Simulation summary

compound, symmetry, case, theory, computed smallest direct gap [eV]
Na₄UO₅, I4/m, -, HISS+SOC, 4.953
Rb₂PdBr₄Cl₂, I4/mmm, "(101) face, 11.8 Å thick film", r²SCAN, 0.989
KBiSSe, R3m, "(112̄0) face, 4.2 Å thick film", HSE12s, 2.949
MgCd₄Se₂Te₃, Cm, "(010) face, 4.5 Å thick film", HISS, 3.224
CsAuTe2Se, C2/c, "(010) surface, 13.2 Å film", GGA-PBEsol, 0.920
SrIn₂P₂, R3̄m, "(112̄0) face, 4.1 Å thick film", SOGGA, 1.088
ordered Cd₀.₅Hg₀.₅O, R3̄m, -, HSE, 1.910
BeHg2Te3, Cmc21, "(100) surface, 19.6 Å film", r²SCAN+rVV10, 1.192
ZrPt₂S₆, C2/m, "two-dimensional crystal, 1 monolayer", LDA, 1.201
InAl₃As₃Sb, P3m1, "(112̄0) face, 4.2 Å thick film", N12-SX, 2.588
Bi₂STeI₂, Pm, -, HSE06+D3, 2.193
Cd₄ZnS₄Te, I4̄m2, "(100) face, 4.1 Å thick film", GGA-PBEsol, 1.387